DFT results

SnSi3Ge4 (space group Amm2) (-1.2% biaxial strain in the (001) plane) was studied in DFT-r2SCAN, where its mean atomic volume equals 23 Å3/atom.
MoTi (space group R-3m, #166) was studied in DFT-PBE, where its mean atomic volume equals 16 Å3/atom.